Computed values

Q: What does PBE+D3(BJ) give for a substitutional C impurity at the N site in hexagonal antiperovskite NaBa3N (1 out of 6)?
A: The density of states within about 0.4 eV of the Fermi level is 0.754 states/eV per atom.

Task: estimate the PBE result for HfWN2 (space group P-6m2).
Answer: density of states within about 0.4 eV of the Fermi level 0.394 states/eV per atom

Task: estimate the r2SCAN result for a neutral native Re interstitial in orthorhombic MoReS2Te2 (space group Imm2) (24-atom simulation cell).
Answer: density of states within about 0.4 eV of the Fermi level 0.345 states/eV per atom

Q: What does GFN1-xTB (tight binding) give for rhombohedral ordered Si3.5Ge2.5C (space group R3m)?
A: The density of states within about 0.4 eV of the Fermi level is 0.076 states/eV per atom.